First-principles data

Br4Cl2TiTl2 in C2/m, No. 12 by HSE06 → atomic volume 31 Å3/atom
Zr-Ru compound Zr4Ru in P-1, No. 2 by PET-OMAD-S (machine-learned potential) → atomic volume 20 Å3/atom